{"formula": "ScPtPdIn", "sg": "F-43m", "case": "-3.6% biaxial strain in the (111) plane, other dimensions held", "xc": "MACE-MPA-0 (machine-learned potential)", "remark": "without LO-TO splitting", "highest-frequency Γ mode without LO–TO splitting [cm⁻¹]": 233}
{"formula": "CaAg₂S₂", "sg": "I4/mmm, No. 139", "xc": "r²SCAN", "ΔHf [eV/atom]": -0.9}
{"formula": "ScTl₂InCl₆", "sg": "R3, No. 146", "xc": "PBEsol", "lattice parameter a [angstrom]": 7.555, "lattice parameter c [angstrom]": 18.51, "mass density [g/cm³]": 4.253, "average nearest-neighbor distance [angstrom]": 2.669, "min. Tl–1NN distance [angstrom]": 3.142, "longest Tl–X distance (X = first-shell neighbor) [angstrom]": 3.228}
{"formula": "TaAu", "sg": "Cmme, No. 67", "case": "at p = 20 GPa", "xc": "PBEsol", "remark": "without LO-TO splitting", "highest-frequency Γ mode without LO–TO splitting [cm⁻¹]": 217}
{"formula": "ordered Ru₂CS₀.₅Se₀.₅", "sg": "P-6m2, No. 187", "xc": "PBEsol+DMFT", "largest paramagnetic-state d-shell local moment at long times [μB]": 0.125, "maximum instantaneous local moment of a d shell [μB]": 1.568, "QP mass enhancement": 1.195}
{"formula": "ordered Ti₂Sn₀.₅Ge₀.₅AsTe₂", "sg": "I-42m, No. 121", "case": "at p = 4.5 GPa", "xc": "BEEF-vdW", "near-Fermi-level density of states (DOS, window half-width ≈ 0.4 eV) [states/eV per atom]": 0.566}
{"formula": "RbZn₂AlS₄", "sg": "I-42m, No. 121", "xc": "r²SCAN", "remark": "without LO-TO splitting", "highest-frequency Γ mode without LO–TO splitting [cm⁻¹]": 460}
{"formula": "Sr4TeSe3", "sg": "Pmmm", "xc": "r2SCAN+D3(BJ)", "ΔHf [eV/atom]": -2.3}